Calculated properties

## Zr$_5$Sn$_4$ (P6$_3$/mcm), element: Sn
r2SCAN+rVV10 results
range of the isomer shifts of ¹¹⁹Sn's sites: 0.22 mm/s
quadrupole splitting of ¹¹⁹Sn: 1.42 mm/s

## Sr$_2$Ir$_2$Sn (Immm), element: Sn
r2SCAN+rVV10 results
range of the isomer shifts of ¹¹⁹Sn's sites: 0.00 mm/s
quadrupole splitting of ¹¹⁹Sn: 1.39 mm/s

## Ca$_3$Ni$_2$Sn$_7$ (Cmmm), element: Sn
r2SCAN+rVV10 results
range of the isomer shifts of ¹¹⁹Sn's sites: 0.56 mm/s
quadrupole splitting of ¹¹⁹Sn: 1.71 mm/s

## chalcopyrite zinc tin diphosphide, element: Sn
r2SCAN+rVV10 results
range of the isomer shifts of ¹¹⁹Sn's sites: 0.00 mm/s
quadrupole splitting of ¹¹⁹Sn: 0.02 mm/s